{"formula": "La₄O₂₄RuW₅", "sg": "P1, triclinic", "xc": "HSE", "remark": "the magnetic order is undecided", "net magnetic moment μ [μ_B/atom]": 0.1}
{"formula": "Mg22SnTe24", "sg": "P1", "xc": "r2SCAN+rVV10", "net magnetic moment μ [μ_B/atom]": 0.0}
{"formula": "Ir3Te8", "sg": "R-3", "xc": "r²SCAN", "volume [Å3/atom]": 25}
{"formula": "InPt (112̄)", "sg": "C2/m, monoclinic", "xc": "r²SCAN", "workfunction [eV]": 4.3}
{"formula": "InNNb₂", "sg": "P3̄m1, trigonal", "xc": "r²SCAN", "volume [Å3/atom]": 16}
{"formula": "Be2GaGeSiN5", "sg": "C2221", "xc": "r²SCAN", "incompressibility [GPa]": 216}
{"formula": "diamond cubic elemental silicon", "sg": "Fd3̄m, cubic", "xc": "r²SCAN", "ρ_calc [g/cm³]": 2.31, "ΔE vs. competing phases [meV per atom]": 0, "E_coh [eV per atom]": 4.67, "measured": "density = 2.33 g/cm³ (diamond type), cohesive energy = 455.6 kJ/mol (298 K)"}
{"formula": "Hf₂O₆Th", "sg": "Pbcn, orthorhombic", "xc": "HSE", "ε(0)": 19}
{"formula": "C₂CeTa (102)", "sg": "Pnma, orthorhombic", "xc": "r²SCAN", "workfunction [eV]": 2.9}
{"formula": "B₂Cr₂Ge", "sg": "P4̄m2, tetragonal", "xc": "r²SCAN", "formation energy from the elements [eV per atom]": -0.2}
{"formula": "CsTh2P3", "sg": "P-3m1", "xc": "HSE", "net magnetic moment μ [μ_B/atom]": 0.0}
{"formula": "rock-salt barium monoselenide", "case": "K_Ba", "xc": "the study of a defect (r2SCAN, against HSE06's band edges, with one trapped carrier's self-interaction removed)", "energy of formation of the defect with the Fermi energy at the gap centre, in the growth limit that favours it [eV]": -0.11}
{"formula": "In4S3", "sg": "Pnnm", "xc": "r²SCAN", "formation energy from the elements [eV per atom]": -0.6}
{"formula": "HgMo₃Te₃ (112̄0)", "sg": "P6₃/m, hexagonal", "xc": "r²SCAN", "energy of hydrogen adsorption with the regularized-restored SCAN (r²SCAN) functional [eV]": 0.23}
{"formula": "CaTi2O4", "sg": "Cmcm", "xc": "r2SCAN+U", "incompressibility [GPa]": 176}
{"formula": "BeAlVO4", "sg": "P4122", "xc": "r²SCAN", "net magnetic moment μ [μ_B/atom]": 0.0}
{"formula": "B6N5", "sg": "P21/c", "xc": "r²SCAN", "ρ_calc [g/cm³]": 2.19, "ΔE vs. competing phases [meV per atom]": 168, "E_coh [eV per atom]": 6.64, "electronic density of states at the Fermi level N(EF) [per eV per atom]": 0.10}
{"formula": "B₂NiRhTa₂", "sg": "Pmn2₁, orthorhombic", "xc": "r²SCAN", "elastic shear modulus [GPa]": 155, "Young modulus [GPa]": 395}
{"formula": "YAlSi2", "sg": "P-3m1", "case": "(0001) surface", "xc": "r²SCAN", "remark": "on (0001), next to Al and Si", "r²SCAN barrier height Eb for dissociative chemisorption of gaseous H₂ [eV]": 0.99, "energy of the H₂ dissociation transition state with the r2SCAN functional [eV]": 0.99, "energy of dissociatively adsorbed H₂ with adjacent fragments, using the r²SCAN functional [eV]": 0.31}
{"formula": "Pt9Te7", "sg": "R3m", "xc": "r2SCAN+rVV10", "net magnetic moment μ [μ_B/atom]": 0.0}
{"formula": "AsTe₃", "sg": "P321, trigonal", "xc": "r2SCAN+rVV10", "volume [Å3/atom]": 42}
{"formula": "orthorhombic sodium chromate(VI)", "case": "(010)-oriented surface, spin polarization neglected", "xc": "r²SCAN", "ionization potential (IP) [eV]": 7.1}
{"formula": "AlPt₅Ti (113)", "sg": "P4/mmm, tetragonal", "xc": "r²SCAN", "workfunction [eV]": 5.0}
{"formula": "Al₂Ge₂O₇", "sg": "C2/c, monoclinic", "xc": "r²SCAN", "incompressibility [GPa]": 121}
{"formula": "La3As2S", "sg": "Immm", "xc": "r²SCAN", "formation energy from the elements [eV per atom]": -2.1}
{"formula": "GaGeIr2O8", "sg": "Immm", "xc": "r²SCAN", "max. atomic moment [μ_B]": 0.47, "spontaneous magnetization [T]": 0.00, "absolute DOS spin polarization at EF [%]": 0.00, "energy of the lowest non-ferromagnetic order relative to the ferromagnetic state [meV per magnetic atom]": -53}
{"formula": "AgAlO₄Zn₂ (112)", "sg": "I4̄2m, tetragonal", "xc": "r²SCAN", "surface energy γ [J/m2]": 1.2}
{"formula": "BBa₆Mo₅O₂₃", "sg": "P1̄, triclinic", "xc": "r2SCAN+U", "volume [Å3/atom]": 17}
{"formula": "TiPdAg2", "sg": "P2/m", "xc": "r²SCAN", "remark": "the magnetic order is undecided", "max. atomic moment [μ_B]": 0.75, "spontaneous magnetization [T]": 0.00, "absolute DOS spin polarization at EF [%]": 0.00, "energy of the lowest non-ferromagnetic order relative to the ferromagnetic state [meV per magnetic atom]": -1.4}
{"formula": "EuRhGaGe", "sg": "Pnma", "xc": "r²SCAN", "elastic shear modulus [GPa]": 28, "Young modulus [GPa]": 75}
{"formula": "Cu₃Hf₅In₃Pt₂Sn₂", "sg": "Cm, monoclinic", "xc": "r2SCAN+rVV10", "net magnetic moment μ [μ_B/atom]": 0.0}
{"formula": "Ru₃Y₅", "sg": "I4/mcm, tetragonal", "xc": "r²SCAN", "formation energy from the elements [eV per atom]": -0.3}